DFT results

rhombohedral Zr3NbC2N2 (space group R-3m) by r²SCAN, for the best-conducting or the mean polarisation → energy of the lowest plasmon for the best-conducting or the mean polarisation 2.35 eV
rhombohedral CsAu2Zn (space group R-3m) by r2SCAN meta-GGA → volume 29.6 Å³ per atom
RhS2 (space group Pa-3) by isotropic Eliashberg theory in PBEsol → superconducting temperature by isotropic Eliashberg theory 22.2 K
tetragonal Pd4ZnAl3 (space group P4/mmm) by r2SCAN meta-GGA → width of the hyperbolic range of photon energy 0.00 eV, chroma C* 43, lightness L* 83, redness a* 5, yellowness b* 43, least plasma energy over polarisations 7.36 eV
La3Ni4Ge2 (space group P-62m) by r2SCAN meta-GGA → net moment 0.00 μB per atom
orthorhombic SnOF2 (space group Imma) by rev-vdW-DF2 → net moment 0.00 μB per atom
InAlSiS4 (space group I222) by r²SCAN with independent particles and HSE06's gap, at long wavelengths → long-wave birefringence by independent particles 0.019, long-wave refractive index by independent particles 2.25
hexagonal Ra3Ba3Sb2N2 (space group P-6m2) by r²SCAN+rVV10 → energy of formation -1.03 eV per atom